Simulation summary

| Crystal | Symmetry | System | Functional | Remark | Result |
|---|---|---|---|---|---|
| MoC | P-6m2 | neutral carbon vacancy defect | DFT-r2SCAN | not checked against measurements | formation energy referenced to diamond 2.10 eV |
| Si-terminated IrSi(011) slab (axes b < a < c) carrying adsorbed SiFCH3 | - | - | RPBE//rev-vdW-DF2 | the same calculation in rev-vdW-DF2 missed its lab check | E_form using CH4, SiH4, HF and H2 gases as references -1.71 eV |
| Si2 on Co/Si-terminated CoSi(100) | - | - | optB88-vdW//rev-vdW-DF2 | the same calculation in rev-vdW-DF2 missed its lab check | formation energy ΔEf with respect to gaseous SiH4 and H2 -0.59 eV |
| Cl on O's site in amorphous In-Zn oxide (In:Zn = 2:1) | - | at an O site originally bonded to In at 2.13 Å, In at 2.17 Å, In at 2.18 Å, In at 2.24 Å, Fermi level at the conduction band minimum, against ½Cl2 and ½O2 | DD-PBE0 | a learned potential made the glass; not checked against measurements; one site in one model | ΔEf (charge +1) 1.63 eV |
| CH3C(CH)CH3 bound to the silicon-terminated (10-11) face of hexagonal-phase MoSi2 | - | - | rev-vdW-DF2 | this method missed its lab check | formation energy ΔEf with respect to gaseous CH4 and H2 2.62 eV |
| SiClI2 adsorbed on Si-terminated C49-TiSi2(021) (axes a < c < b) | - | - | RPBE//rev-vdW-DF2 | the same calculation in rev-vdW-DF2 missed its lab check; the surface itself rearranges; an adsorbate has partly split | E_form using HCl, SiH4, HI and H2 gases as references -1.72 eV |
| SiI2N(C(CH3)(NCH(CH3)2))(CH(CH3)2) on a NiSi(111) surface with Ni and Si atoms in its terminating layer | - | - | rev-vdW-DF2 | this method missed its lab check | formation energy relative to CH4(g), NH3(g), SiH4(g), HI(g) and H2(g) 2.42 eV |
| atomic hydrogen adsorbed on molybdenum (110) with CH3 preadsorbed at 5.3 per nm² | - | 1.12 nm² cell | optB88-vdW//rev-vdW-DF2 | the same calculation in rev-vdW-DF2 missed its lab check on clean surfaces | formation energy E_f with respect to gaseous H2 -0.59 eV; adsorption energy relative to that on the clean surface (positive = destabilized) 0.08 eV |
| H interstitial near the interfaces of HfO2 on SiO2 on Si(110) | - | 0.1 Å into the amorphous SiO2 from interface 3, the second interface of SiO2 with HfO2, bonded to 1 O at charge +1, bonded to 2 Hf at charge -1, Fermi level at the VBM of Si, against H2 molecules | DFT-r2SCAN | one site in one model; not checked against measurements | ΔEf, charge state +1 0.33 eV; ΔEf, charge state 0 2.33 eV; ΔEf, charge state -1 1.82 eV |
| CHCHNH2 adspecies on the Si termination of NiSi2(111) | - | - | RPBE//rev-vdW-DF2 | the same calculation in rev-vdW-DF2 missed its lab check | E_form (ref. CH4(g), NH3(g), H2(g)) 2.91 eV |
| interstitial O in non-crystalline In-Ga oxide of metal ratio In:Ga = 2:1 | - | at a site where it rests at charge 0 as a peroxide ion, with O bonded to Ga at 1.98 Å, In at 2.30 Å, In at 2.32 Å, and O bonded to Ga at 2.13 Å, In at 2.13 Å, Fermi level at the conduction band minimum, against ½O2 | DD-PBE0 | a learned potential made the glass; not checked against measurements, and a related check on crystals missed; one site in one model | ΔEf (charge 0) 1.19 eV; ΔEf (charge -2) -1.27 eV |
| single W vacancy at the bcc-W(111) surface | - | ideal cut | DFT-r2SCAN | not checked against measurements; this ideal face wouldn't be stable in equilibrium | ΔEf (bulk reference) 0.76 eV |
| CCHCHC adsorbed on Ir(211) with an O precoverage of 5.5 nm⁻² | - | 1.09 nm² cell | optB88-vdW//rev-vdW-DF2 | the same calculation in rev-vdW-DF2 missed its lab check on clean surfaces | formation energy ΔEf with respect to gaseous CH4 and H2 4.54 eV; adsorption energy relative to that on the clean surface (positive = destabilized) 0.62 eV |
| interstitial N2 in low-density a-InGaZnO4 (5.24 g/cm³) | - | at a site beside a void where it rests at charge 0 as an N2 molecule, with N bonded to no metal, and N bonded to no metal, Fermi level at the conduction band minimum, against N2 gas | HISS | a learned potential made the glass; not checked against measurements; without dispersion; one site in one model | ΔEf (charge 0) 0.03 eV |
| substitutional nitrogen impurity (N_O) in an amorphous oxide of In and Ga in the atomic ratio 1:1 | - | at an O site originally bonded to Ga at 1.85 Å, Ga at 1.88 Å, Ga at 2.04 Å, Fermi level at the conduction band minimum, against ½N2 and ½O2 | DFT-r2SCAN | a learned potential made the glass; not checked against measurements, and a related check on crystals missed; one site in one model | ΔEf (charge +1) 4.59 eV; ΔEf (charge -1) 3.93 eV |
| CCHCHCHCHC adspecies on the Si termination of Mo3Si(110) | - | - | rev-vdW-DF2 | this method missed its lab check | formation energy ΔEf with respect to gaseous CH4 and H2 6.91 eV |